Calculated properties

Q: What does RPBE//rev-vdW-DF2 give for the reaction TiCpCl3* → TiCpCl2* + Cl* on Si-terminated C54-TiSi2(111) precovered with 8.8 Cl per nm² (1.36 nm² cell) (remark: the surface itself rearranges; the layer rearranges into a lower form than its reference; the layer has a lower arrangement that the search missed; counts from the reactant's rearranged layer; the top may be too high, as its layer is in a higher form than the reactant's; the search may have missed a lower arrangement of the layer; may include a further rebuilding of the surface; no saddle, and the path may rise further; the reactant is unbound in this method, so this means little)?
A: The ΔE$_{max}$ of the proposed path vs. adsorbed reactant is 3.04 eV.

Q: What does r2SCAN+rVV10//rev-vdW-DF2 give for the reaction Ni(PF3)* → Ni* + PF3* on Ni/Si-terminated NiSi(010) (axes b < a < c) (remark: the same calculation in rev-vdW-DF2 missed its lab check; the surface itself rearranges; no saddle, as the path falls straight to the products)?
A: The ΔE$_{max}$ of the proposed path vs. adsorbed reactant is 0.54 eV.

Q: What does RPBE//rev-vdW-DF2 give for the splitting of surface-bound SiH$_{3}$SiH$_{2}$SiH$_{2}$ into surface-bound SiH$_{2}$SiH$_{2}$ and SiH$_{3}$ on the Si-terminated (210) face of HfSi (b shortest, a longest) (remark: an adsorbate has partly split; no saddle was found on the path)?
A: The ΔE$_{max}$ of the proposed path vs. adsorbed reactant is 0.47 eV.

Q: What does optB88-vdW//rev-vdW-DF2 give for surface reaction Zr(C$_{2}$H$_{4}$)I$_{3}$* → ZrI$_{3}$* + C$_{2}$H$_{4}$* over Al-terminated D0_23-ZrAl$_{3}$(110) (remark: the same calculation in rev-vdW-DF2 missed its lab check; no saddle was found on the path)?
A: The ΔE$_{max}$ of the proposed path vs. adsorbed reactant is 0.53 eV.

Task: estimate the optB88-vdW//rev-vdW-DF2 result for the reaction H2O2* → 2 OH* on Mo(110) precovered with 10.7 O per nm² (1.12 nm² cell) (remark: the same calculation in rev-vdW-DF2 missed its lab check on clean surfaces' barriers; an adsorbed state may be short-lived; the layer has a lower arrangement that the search missed; no saddle, as the path falls straight to the products; the top lies below the separated reactants or products).
Answer: ΔE$_{max}$ of the proposed path vs. adsorbed reactant -0.01 eV

Q: What does rev-vdW-DF2 give for the reaction Si3H8* → SiH3SiH2* + SiH3* on Si-terminated MnP-type RhSi(011) (axes b < a < c) precovered with 4.4 CH2CHCH2 per nm² (1.58 nm² cell) (remark: this method missed its lab check on clean surfaces' barriers; no saddle, and the path may rise further)?
A: The ΔE$_{max}$ of the proposed path vs. adsorbed reactant is 2.81 eV and the E$_{max}$ of the proposed path vs. gas-phase reactant is 2.37 eV.

Q: What does r2SCAN+rVV10//rev-vdW-DF2 give for the dissociation of adsorbed Al(CH$_{3}$)$_{2}$Cl into adsorbed Al(CH$_{3}$)$_{2}$ and adsorbed Cl on the Al-terminated (100) surface of RuAl precovered with 3.1 cyclopentadienyl (Cp) per nm² (1.61 nm² cell) (remark: the same calculation in rev-vdW-DF2 missed its lab check on clean surfaces' barriers; the barrier may be far too high, as the top wasn't joined to the reactant; no saddle, as the path falls straight to the products)?
A: The ΔE$_{max}$ of the proposed path vs. adsorbed reactant is 0.52 eV.

Q: What does optB88-vdW//rev-vdW-DF2 give for the reaction Mo((CH3)3CN)2(N(CH3)2)2* → Mo((CH3)3CN)2(N(CH3)2)* + N(CH3)2* on Si-terminated tetragonal MoSi2(112) precovered with 3.6 I per nm² (1.65 nm² cell) (remark: the same calculation in rev-vdW-DF2 missed its lab check on clean surfaces' barriers; no saddle was found on the path)?
A: The ΔE$_{max}$ of the proposed path vs. adsorbed reactant is 0.91 eV.